Compound & Space group & Theory & Remark & Result & experiment \\
\hline
stishovite (SiO2) & P42/mnm & rigid-ion Morse (force field) & - & elastic modulus C44 129.3 GPa; VRH Poisson's ratio 0.291; aggregate compressional wave velocity VP 11.09 km/s; speed of sound (shear waves, polycrystal) 6.024 km/s; ΘD (elastic) 986.2 K & C44 252 GPa (stishovite (rutile structure), 298 K), Poisson's ratio 0.217 (stishovite, 298 K, isotropic aggregate average from single-crystal elastic constants), longitudinal speed of sound 11.78 km/s (stishovite, polycrystal, 298 K, ultrasonic interferometry), transverse speed of sound 6.898 km/s (stishovite, 298 K, ultrasonic pulse), Debye temperature 1217 K (stishovite, 298 K, from elastic constants, from room-temperature elastic moduli) \\
LaGdV2O8 & I-4m2 & MACE-MPA-0 (machine-learned potential) & - & elastic modulus C44 37.29 GPa; VRH Poisson's ratio 0.348; aggregate compressional wave velocity VP 5.829 km/s; speed of sound (shear waves, polycrystal) 2.814 km/s; ΘD (elastic) 382.3 K & - \\
TaRu3 & Pm-3m & PBE & - & elastic modulus C44 177.8 GPa; VRH Poisson's ratio 0.298; aggregate compressional wave velocity VP 5.864 km/s; speed of sound (shear waves, polycrystal) 3.143 km/s; ΘD (elastic) 425.3 K & - \\
InB5As2Sb4 & P3m1 & PET-MAD-S 1.6 (machine-learned potential) & - & elastic modulus C44 49.03 GPa; VRH Poisson's ratio 0.233; empirically predicted hardness HV 9.151 GPa; aggregate compressional wave velocity VP 5.412 km/s; speed of sound (shear waves, polycrystal) 3.192 km/s; ΘD (elastic) 396.4 K & - \\
NaLiTa2O6 & R3 & SevenNet-l3i5 (machine-learned potential) & - & elastic modulus C44 58.27 GPa; VRH Poisson's ratio 0.241; aggregate compressional wave velocity VP 5.250 km/s; speed of sound (shear waves, polycrystal) 3.068 km/s; ΘD (elastic) 446.2 K & - \\
Ir2RhAl3 & P4/mmm & PBE & - & elastic modulus C44 120.4 GPa; direction-averaged Drude plasma frequency 4.279 eV; intraband plasma frequency ωp (E ∥ ab) 4.287 eV; c-axis unscreened plasma energy 4.264 eV; direction-averaged ρλ 21.81 10⁻¹⁶ Ω m²; in-plane ρ0 × λ (⊥ c) 20.66 10⁻¹⁶ Ω m² & - \\
Li3Zn & Fm-3m & PBE & - & elastic modulus C44 20.94 GPa; VRH Poisson's ratio 0.336 & - \\
Rb2PdC2 & P-3m1 & PET-OMAD-S (machine-learned potential) & - & elastic modulus C44 4.85 GPa; VRH Poisson's ratio 0.317 & - \\
Pb2ZnSe3 & P-3m1 & LDA & - & elastic modulus C44 31.92 GPa; VRH Poisson's ratio 0.354; aggregate compressional wave velocity VP 3.384 km/s; speed of sound (shear waves, polycrystal) 1.609 km/s; ΘD (elastic) 187.3 K & - \\
Ta & Im-3m & vdW-DF-cx & - & elastic modulus C44 77.87 GPa; VRH Poisson's ratio 0.348; aggregate compressional wave velocity VP 4.252 km/s; speed of sound (shear waves, polycrystal) 2.050 km/s; ΘD (elastic) 262.8 K & C44 83 GPa (single crystal), Poisson's ratio 0.35 (body-centered cubic), longitudinal speed of sound 4100 m/s (bcc), transverse speed of sound 2.039 km/s (300 K, Hill average of single-crystal elastic constants), Debye temperature 240 K (bcc) \\
MgCu2Se2 & P-4m2 & PBEsol & doubtful & elastic modulus C44 22.90 GPa; VRH Poisson's ratio 0.357; aggregate compressional wave velocity VP 4.277 km/s; speed of sound (shear waves, polycrystal) 2.019 km/s; ΘD (elastic) 252.8 K & - \\
Cu3CoSb2 & P4mm & MACE-MPA-0 (machine-learned potential) & - & elastic modulus C44 41.65 GPa; VRH Poisson's ratio 0.357; aggregate compressional wave velocity VP 4.144 km/s; speed of sound (shear waves, polycrystal) 1.954 km/s; ΘD (elastic) 262.2 K & - \\